Computed values

r²SCAN gives the 10 O atoms (those within 4 Å of the defect) at an O vacancy (charge 0; the missing O was bonded to 1 In, 1 Ga and 1 Zn; nearest metals Zn at 1.7 Å, In at 1.7 Å, Ga at 2.8 Å, In at 3.1 Å and Ga at 3.3 Å) in low-density a-InGaZnO4 (ρ = 5.24 g/cm³) (remark: not checked against measurements; a learned potential made the glass) a mean initial-state O 1s binding-energy shift (relative to the same atoms without the defect) of -0.03 eV.